* Mg3ZnO4 (magnesium zinc oxide) in P4/mmm, tetragonal: PBEsol0 calculated max. energy gap near E_F 4.931 eV, calculated HOMO-LUMO gap 4.931 eV
* Co (110) surface in Fm-3m, cubic, 6.2 Å thin film: PBEsol net magnetic moment μ 1.73 μ_B/atom
* Hf2ZrTi2S10 in C2, sheet, 1 layer: MACE-MPA-0+D3(BJ) (machine-learned potential) energy of cleavage 0.40 J/m^2
* InAlPAs (11-20) surface in R3m, rhombohedral, 8.2 Å thin film: LAK calculated E_g 1.84 eV
* beta-PbF2, Pb-site Sb, 1 of 8 replaced: r2SCAN substitution energy 2.81 eV
* Rb2KAsCl5F in I4mm, tetragonal: PBEsol+D3(BJ) (remark: doubtful: it includes the strain energy of another functional's geometry) mixing energy relative to Rb2KAsF6 and Rb2KAsCl6 in the Fm-3m structure -5.933 meV per atom
* Cd2SeTe in P3m1: LAK (remark: doubtful: it includes the strain energy of another functional's geometry) formation enthalpy -0.69 eV per atom
* ZrTaCN in R3m: vdW-DF2 D(E) averaged from about 0.4 eV below to about 0.4 eV above E_F 0.308 states/eV per atom
* Ga2Al2NAs2P in Cm, monoclinic: GFN1-xTB (tight binding) mixing energy relative to Ga2Al2NP3 and Ga2Al2NAs3 in the Cm structure -10.05 meV per atom
* CoNiSi4 in P4/mmm, neutral Co vacancy, under -1% of biaxial strain in the (001) plane, 24-atom cell, from the pure elements: PBEsol defect formation enthalpy ΔH_f 3.20 eV
* Fe-Co-Pt-Ni compound FeCo3PtNi3 in P-4m2, tetragonal, Co-site Al (next to 4 Co, 4 Ni and 4 Pt), 1 of 12 replaced: SevenNet-l3i5 (machine-learned potential) substitution energy -1.57 eV
* 3R-GaSe, neutral Ga-on-Se antisite (site 1 of 2), 28-atom simulation cell, +2% equibiaxial strain parallel to (0001): PBE+D3(BJ) mean radial shift ⟨Δr⟩ of the defect's first neighbours (negative if inward) 0.086 Å, largest atomic shift in the host crystal 0.153 Å
* beta-Ag2Te in P21/c, (010) surface, 8.8 Å film: LDA D(E) averaged from about 0.2 eV below to about 0.2 eV above E_F 0.097 states/eV per atom
* ZnPtAs2 (zinc platinum arsenide) in R3m, rhombohedral, (11-20) face, 4.1 Å thin film: PBE ionization potential 4.85 eV
* Ni4InSb (nickel indium antimonide) in P-6m2, hexagonal, (11-20) face, 8.6 Å thin film: LDA D(E) averaged from about 0.2 eV below to about 0.2 eV above E_F 0.810 states/eV per atom
* LaNi2Pt3 in Cmmm: PBE volume 17.3 Å3/atom
* Mg2CdZnTe4 in Cm, neutral Te vacancy (next to 1 Cd, 2 Mg and 1 Zn), 32-atom cell: PBE mean radial shift ⟨Δr⟩ of the defect's first neighbours (negative if inward) -0.145 Å, largest atomic shift in the host crystal 1.542 Å
* Hf2ZrCN2 in P3m1, B substituting for C, 1 in 4: PBE (remark: doubtful: it includes the strain energy of another functional's geometry) substitution energy 0.84 eV
* In8SbPAs6 in Cm, monoclinic: PBE volume 30.0 Å3/atom
* Si7CGe6 in P1, neutral Si vacancy (site 5 of 7), 28-atom cell, from the pure elements: LDA defect formation enthalpy ΔH_f 2.56 eV
* In2SeS in R3m, rhombohedral, atomically thin sheet, layer number N = 1: HSE06@PBE (remark: doubtful) E_vac − E_CBM 4.06 eV
* ZrNiGe2 (zirconium nickel germanide) in Pmn21, orthorhombic, (100) face, 3.9 Å thin film: PBE WF 4.44 eV
* MoNbTe4 in P-6m2, V substituting for Mo, 1 in 4: PET-MAD-S 1.6 (machine-learned potential) (remark: doubtful: it includes the strain energy of another functional's geometry) substitution energy -0.22 eV
* SnO (tin oxide) in Pmn21, orthorhombic: PBE+D3(BJ) formation enthalpy -1.28 eV per atom; vs experiment: SnO (P4/nmm): formation enthalpy = -1.48 eV/atom (single crystal, 298 K)
* InGaAlAs3 (indium gallium aluminum arsenide) in Cm, monoclinic, neutral As vacancy defect (next to 2 Al, 1 Ga and 1 In), 36 atoms per supercell: PBE (remark: doubtful: the moment doesn't fit the electron count, so bands are partly filled on this k-mesh) M_tot per cell 0.552 Bohr magnetons, maximum local spin moment 0.036 Bohr magnetons
* NaNbSe2 (sodium niobium selenide) in P63/mmc, hexagonal, (11-20) face, 3.5 Å thin film: PBEsol surface energy per unit area 0.91 J/m^2
* HfSnSe2Te2 in Pm, monoclinic, atomically thin sheet, layer number N = 1: PBE+D3(BJ) formation enthalpy -0.52 eV per atom
* Sc2InN3 (scandium indium nitride) in P-3m1, trigonal, In-site Zn, +3% equibiaxial strain in (0001) ∥ cubic {111}, replacing 1 in every 4: LDA unit cell dimension a 3.287 Å, c 7.471 Å, average of the 6 shortest interatomic distances from the doping site 2.304 Å, change in cell volume per atom -1.274 %
* SnSiGe2 in P-4m2, tetragonal: r2SCAN unit cell dimension a 4.111 Å, c 5.861 Å
* Nb-V compound Nb3V in Fm-3m, cubic: PET-OMAD-S (machine-learned potential) isotropic shear modulus μ (Hill approximation) 17.66 GPa, E_Hill 50.96 GPa, frequency of the highest optical mode at Γ in the computed cell 233.9 1/cm, enthalpy of mixing ΔH_mix with respect to pure Im-3m vanadium and Im-3m niobium 46.77 meV per atom, Voigt-Reuss-Hill Poisson ratio ν_VRH 0.443, polycrystalline longitudinal sound velocity 4.545 km s⁻¹
* Si4GeC3 in P-43m, As substituting for Ge, 1 in 4: PET-OMat-S (machine-learned potential) substitution energy -0.77 eV
* HfSiGeN4 in Cm, monoclinic: PBEsol calculated E_g 1.80 eV